zincblende AlP in F-43m, cubic, Ti_{Al} defect, charge state +1
functional: HSE06
Ti–P distance to the 4 nearest P neighbors: 2.39 Å
force constant k of the Ti–P stretch (4 nearest P atoms): 8.1 eV/Å²